Simulation summary

r²SCAN gives t-phase Hf$_{0.5}$Zr$_{0.5}$O$_{2}$ (P42/nmc) with 12.5% La (cation-site basis) and 3.12% compensating O vacancies (O-site basis) (epitaxially strained to the (111) plane of the polar phase at -2% biaxial strain, in its own lowest-energy orientation, single Hf$_{14}$Zr$_{14}$La$_{4}$O$_{62}$ SQS) (remark: the same calculation in r2SCAN+rVV10 missed its lab check; the tetragonal cell is distorted, and is tetragonal only on average) an energy relative to the antipolar Pbca film of -29.6 meV per formula unit.